formula & space group & case & method & remark & defect formation energy [eV] \\
\hline
CaLaCo4 & F-43m & neutral Ca-on-La antisite, 24-atom cell, from the pure elements & DFT-PBEsol & - & 0.62 \\
ZrNb₃N₄ & P6̄m2 & neutral Zr antisite on the Nb site (site 1 of 2), 32-atom host supercell, chemical potentials taken from the elemental phases & PET-OMAD-S (machine-learned potential) & - & -1.19 \\
ordered Ga₀.₆₂₅Al₀.₃₇₅P₀.₂₅As₀.₇₅ & Pm & neutral missing Al atom (site 1 of 3), 32-atom host supercell, chemical potentials taken from the elemental phases & DFT-r2SCAN & doubtful & 4.25 \\
Y₃Sc₄N₇ & R3̄m & neutral interstitial Y, 42-atom host supercell, chemical potentials taken from the elemental phases & DFT-HSE06 & doubtful: it includes the strain energy of another functional's geometry & 6.58 \\
ScMo3Fe8 & P3m1 & neutral Mo vacancy (next to 12 Fe and 4 Mo), 36-atom cell, from the pure elements & PET-OMat-S (machine-learned potential) & - & 2.92 \\
Au₅Ag & P4/mmm & neutral missing Ag atom, supercell size: 24 atoms, chemical potential limit: Ag-rich & DFT-HSE06 & doubtful: it includes the strain energy of another functional's geometry & 0.91 \\
Ba4ScNb3O12 & Im-3m & neutral Nb vacancy, 40-atom cell, from the pure elements & rMS-RPBEl & doubtful: it includes the strain energy of another functional's geometry & 5.05 \\
Ca₂Pd₃Zn & R3̄m & neutral missing Zn atom, 24-atom host supercell, chemical potentials taken from the elemental phases & rMS-RPBEl & - & 1.88 \\
Ba₂Pd₃AgIn₄ & C222 & neutral missing Pd atom (4-fold site), 30-atom host supercell, chemical potentials taken from the elemental phases & r2SCAN+SOC & doubtful: it includes the strain energy of another functional's geometry & 1.15 \\
Sn2Sb2Te5 & P-3m1 & neutral Te vacancy (next to 3 Sb), 36-atom cell, from the pure elements & DFT-HSE06 & doubtful: it includes the strain energy of another functional's geometry & 1.82 \\
Rh₆In₃B₂Sn₂ & P6̄2m & neutral In antisite on the Rh site, 26-atom host supercell, chemical potentials taken from the elemental phases & DFT-HSE06 & doubtful: it includes the strain energy of another functional's geometry & 1.62 \\
MgHfPtPd & F-43m & neutral Hf-on-Pt antisite, 32-atom cell, from the pure elements & AM05 & doubtful: it includes the strain energy of another functional's geometry & 3.57 \\
CaRuBi₂O₈ & P2/m & neutral missing Bi atom, 24-atom host supercell, chemical potentials taken from the elemental phases & DFT-PBEsol & - & 5.66 \\
Cd5ZnS6 & Pm & neutral Cd interstitial, 24-atom cell, from the pure elements & LAK & doubtful: it includes the strain energy of another functional's geometry & 3.78 \\
TaRh₂Ni & I4/mmm & neutral missing Ni atom, 32-atom host supercell, chemical potentials taken from the elemental phases & DFT-r2SCAN & - & 1.42 \\
Hf2Sn3S10 & P-3m1 & neutral S vacancy (site 5 of 5), 45-atom cell, from the pure elements & rev-vdW-DF2 & doubtful: it includes the strain energy of another functional's geometry & 1.44 \\
Sr5InGa5 & P-6m2 & neutral Sr interstitial, 33-atom cell, from the pure elements & PET-OMAD-S (machine-learned potential) & - & 2.57 \\
IrRh & Pmmn & neutral missing Ir atom, supercell size: 32 atoms, chemical potential limit: Ir-rich & mBEEF & doubtful: it includes the strain energy of another functional's geometry & 2.14 \\
Ga₃PSb₂ & R3 & neutral Ga antisite on the Sb site (site 2 of 2), 24-atom host supercell, chemical potentials taken from the elemental phases & DFT-PBEsol & - & 1.14 \\
Cs₂BaSn₂S₄ & C2/m & neutral missing Cs atom, 27-atom host supercell, chemical potentials taken from the elemental phases & rev-vdW-DF2 & doubtful: it includes the strain energy of another functional's geometry & 2.53 \\
CaMgAl & C2/m & neutral Mg antisite on the Al site, 36-atom host supercell, chemical potentials taken from the elemental phases & DFT-r2SCAN & - & 0.33 \\
MnTe₂S₆ & C2/m & neutral missing S atom (next to 1 Mn), 27-atom host supercell, chemical potentials taken from the elemental phases & r2SCAN+rVV10 & - & 0.95 \\
AlB3P3As & Pm & neutral B vacancy (next to 4 P), 32-atom cell, from the pure elements & DFT (LDA) & doubtful: it includes the strain energy of another functional's geometry & 2.17 \\
ScRhNiZn & F4̄3m & neutral Zn antisite on the Sc site, 32-atom host supercell, chemical potentials taken from the elemental phases & DFT (LDA) & doubtful: it includes the strain energy of another functional's geometry & 1.15 \\
Ag₁₂In₆Sn & R3̄ & neutral Sn antisite on the Ag site (10-fold site), 38-atom host supercell, chemical potentials taken from the elemental phases & DFT-r2SCAN & - & 0.23 \\
TiCu₂Al & P4mm & neutral missing Al atom (site 1 of 3), 48-atom host supercell, chemical potentials taken from the elemental phases & SevenNet-l3i5 (machine-learned potential) & - & 1.74 \\
BaO₈Cl₂ & Fddd & neutral missing Ba atom, 44-atom host supercell, chemical potentials taken from the elemental phases & SevenNet-l3i5 (machine-learned potential) & - & 10.03 \\
ordered ZnS₀.₁₂₅Se₀.₈₇₅ & P3m1 & neutral missing Zn atom (site 1 of 8), 48-atom host supercell, chemical potentials taken from the elemental phases & PET-OMat-S (machine-learned potential) & - & 2.87 \\
La2PdAgGe2 & P-6m2 & neutral La vacancy, 24-atom cell, from the pure elements & optB88-vdW & doubtful: it includes the strain energy of another functional's geometry & 4.21 \\
MgLa₂Y & C2/m & neutral missing La atom (13-fold site), 32-atom host supercell, chemical potentials taken from the elemental phases & DFT-HSE06 & doubtful: it includes the strain energy of another functional's geometry & 1.90 \\
ScZrRuGa & P4mm & neutral O interstitial, 32-atom cell, from the pure elements & DFT-HSE06 & doubtful: it includes the strain energy of another functional's geometry & -3.05 \\
Au₇AgGa₂Sb₂ & I4/mmm & neutral missing Sb atom, 24-atom host supercell, chemical potentials taken from the elemental phases & OFR2 & doubtful: it includes the strain energy of another functional's geometry & 0.81 \\